DFT results

At the DFT-r2SCAN level, silver yttrium molybdate (YAgMo2O8) (I-4m2) shows an ab-plane hole mass of 2.4 m₀ and a c-axis hole mass m_h,c of 2.6 m₀. At the r2SCAN+U level, RbCdVF6 (Imma) shows a m*_h,b of 2.8 m₀ and an a-axis hole mass m_h,a of 23 m₀.